At the DFT-r2SCAN level, an O atom (neighbours Ga at 1.89 Å (which has 3 O), Ga at 1.92 Å (4 O), In at 2.24 Å (6 O); 2.03 Å from the defect) at an O vacancy holding one H (charge 0; as H on metal; the missing O was bonded to 3 Ga; nearest metals Ga at 1.6 Å, Ga at 1.9 Å, Ga at 2.3 Å, Ga at 3.4 Å and Ga at 3.6 Å) in a-InGaO (In:Ga = 1:5) (remark: not checked against measurements; a learned potential made the glass; this form is never the stable one in HSE06) shows a ¹⁷O isotropic hyperfine coupling constant of -59.3 MHz, a smallest-magnitude principal value of the ¹⁷O hyperfine tensor of -45.6 MHz, an oxygen-17 principal hyperfine parameter A of intermediate magnitude of -45.8 MHz and a ¹⁷O hyperfine tensor eigenvalue of greatest magnitude of -86.5 MHz. According to DFT-PBEsol, the band of the Si-H stretch of SiH bonded to Ge and two Si (one mode per cell) at the reacting site before the step Si2H6(g) → Si2H5* + H* (at two bonded surface atoms (bare Ge and bare Ge)) on otherwise H-terminated Si(110) (1.3 nm² cell) (remark: not checked against measurements) has an IR band intensity per simulation cell (electric field along the surface normal) of 8.6 km/mol.